LDA predicts that PuIr3B2 (space group P6/mmm) has a net moment of 0.85 μB/atom.
SCAN+rVV10 predicts that Ba3Si4 (space group Immm) has a density of states within about 0.2 eV of the Fermi level of 0.505 states/eV per atom.
r2SCAN+D3(BJ) gives Ba2Ag2Te2Se (space group C2/m) a hole mass (harmonic mean over directions) of 0.414 m_e.
r2SCAN gives SrAuAs (space group P-6m2) (biaxial ε∥ = +1.2%, (0001) plane) a lattice constant a of 4.506 Å, a lattice constant c of 4.343 Å, a density of 7.820 g/cm³, a mean distance to the nearest neighbour of 2.864 Å, a shortest distance from Au to its first shell of neighbours of 2.601 Å and a longest distance from Au to its first shell of neighbours of 2.601 Å.
HSE06@PBE predicts that ordered Hf0.5Zr0.5O2 (space group I4_1/a) ((001)-plane biaxial strain: +1%, cell clamped out of plane) has a calculated smallest direct gap of 6.240 eV.
PET-OMat-S (machine-learned potential) predicts that Ca3AsClBr2 (space group P4/mmm) has a volume of 29.4 Å³/atom.
r2SCAN predicts that CuHg2GaSe3S (space group Cm) has a volume of 24.6 Å³/atom.
PET-OMat-S (machine-learned potential) gives Na3InCl6 (space group R3) a shear modulus (Hill average) of 8.35 GPa, a Young's modulus (Hill average) of 22.10 GPa, an elastic constant C11 of 33.04 GPa, an elastic constant C12 of 17.06 GPa, an elastic constant C13 of 14.56 GPa and an elastic constant C33 of 30.40 GPa.
PET-OMat-S+D3(BJ) (machine-learned potential) predicts that Zr2Sn2S5Se3 (space group P3m1) has a shear modulus (Hill average) of 20.71 GPa, a Young's modulus (Hill average) of 52.89 GPa, an elastic constant C11 of 124.5 GPa, an elastic constant C12 of 36.25 GPa, an elastic constant C13 of 15.14 GPa and an elastic constant C33 of 38.46 GPa.
PBEsol gives Na2AuCoO4 (space group Pm) ((100)-plane biaxial strain: +2%, cell clamped out of plane) a mean distance to the nearest neighbour of 1.993 Å, a shortest distance from Na to its first shell of neighbours of 2.370 Å and a longest distance from Na to its first shell of neighbours of 2.630 Å.
LDA predicts that ordered Sn0.2Si0.8 (space group I4_1/amd) has a shear modulus (Hill average) of 54.27 GPa, a Young's modulus (Hill average) of 133.7 GPa, an elastic constant C11 of 163.5 GPa, an elastic constant C12 of 30.66 GPa and an elastic constant C13 of 55.36 GPa.
r2SCAN predicts that Nb2WSi3C6 (space group P3m1) has a density of 6.034 g/cm³, a mean distance to the nearest neighbour of 1.946 Å, a lattice constant a of 3.190 Å, a lattice constant c of 16.43 Å and a mean distance from the Nb site to its 4 nearest neighbours of 2.080 Å.
HSE06 gives TaWCo3Al3 (space group Pmm2) a net moment of 0.56 μB/atom.
r2SCAN+rVV10 predicts that Ba2BiCl (space group R-3m) has a volume of 39.5 Å³/atom.
PBEsol gives BeHgZn3Se5 (space group C2) (ordering with Imm2 symmetry, 20% of pairs unlike) (remark: doubtful: it relaxed to a cell whose proportions differ from the given one's by over 8%) an energy relative to the Imm2 order with 40% unlike pairs of -1.414 meV/atom.
PBEsol gives SmAgPb (space group P6_3mc) (+2.25% shear, axes [1-100] and [0001]) (remark: doubtful) a density of states within about 0.2 eV of the Fermi level of 3.401 states/eV per atom.
HSE06 predicts that ScTa2Ga4 (space group I4/mmm) (biaxial ε∥ = -1.5%, (001) plane) has a volume of 16.8 Å³/atom.
PBEsol gives ordered Sn0.5Ge0.5Se2 (space group P-42c) a volume of 28.2 Å³/atom.
r2SCAN gives In2Sn5 (space group R-3m) an energy of formation of 0.18 eV/atom.
vdW-DF-cx gives MgInGaSiO6 (space group R3) a mean electron mass of 0.30 m_e.
PBEsol+SOC gives SrCaFeGeO6 (space group P42/mmc) a net moment of 0.38 μB/atom.
r2SCAN predicts that HfZr4MoSi4 (space group P4/m) has a density of states within about 0.2 eV of the Fermi level of 0.461 states/eV per atom.
In the lab, unstrained Fe (fcc, Fm-3m) shows an ordered moment of 0.7 μB (for Fe, metastable fcc phase). PBEsol+SOC predicts that elemental iron (space group Fm-3m) (uniaxial strain ε = +1.5% along [111]) (remark: doubtful) has a largest spin moment on one atom of 0.440 μB.
PBEsol gives Hf6CoSe2 (space group P-62m) (uniaxial strain ε = +2.4% along [1-100]) a volume of 18.4 Å³/atom.
r2SCAN gives Ta2RuPt (space group Cmmm) (+0.8% uniaxial strain along [001]) a longest distance from Pt to its first shell of neighbours of 2.928 Å and a mean transverse strain of -0.281 %.
r2SCAN+D3(BJ) predicts that Zr2SnSSe5 (space group Cm) has a shortest distance from S to its first shell of neighbours of 2.536 Å and a longest distance from S to its first shell of neighbours of 2.663 Å.
BEEF-vdW gives V7Cu (space group Im-3m) a Poisson's ratio (Hill average) of 0.371, a longitudinal speed of sound in a polycrystal of 6.120 km/s, a transverse speed of sound in a polycrystal of 2.771 km/s and an elastic Debye temperature of 393.0 K.
PET-OMat-S (machine-learned potential) predicts that Ni3FePt4 (space group P4/mmm) (remark: without LO-TO splitting) has a top optical phonon of 244 cm-1.
PBEsol predicts that TlCdCrBr6 (space group P312) has a hole mass (harmonic mean over directions) of 4.394 m_e, a largest spin moment on one atom of 2.877 μB, a magnetocrystalline anisotropy (positive for an easy axis) of -0.004 meV/atom, a magnetocrystalline anisotropy per volume (positive for an easy axis) of -0.021 MJ/m³ and an orbital moment of the most magnetic element of 0.016 μB.
PBEsol+SOC predicts that rutile vanadium(IV) oxide has a density of states within about 0.2 eV of the Fermi level of 0.516 states/eV per atom, a largest spin moment on one atom of 1.029 μB and a largest orbital moment on one atom, in size of 0.024 μB.
BEEF-vdW predicts that trifluoromethyl iodide (space group Cmc2_1) has an energy of formation of -1.30 eV/atom.
r2SCAN50 predicts that In4GaP3As2 (space group Imm2) has a calculated band gap of 3.07 eV.